Computed values

At the HSE06 on r²SCAN geometries level, an O atom (bonded to 1 In and 2 Zn; 3.47 Å from the defect) at interstitial H (charge +1; as a hydroxyl; nearest metals Zn at 2.4 Å, In at 2.5 Å, In at 2.7 Å, In at 2.7 Å and Zn at 3.6 Å) in amorphous InGaZnO4 of low density (5.24 g/cm³) (remark: such values missed their lab check; a learned potential made the glass) shows a C_Q(¹⁷O) of 5.63 MHz.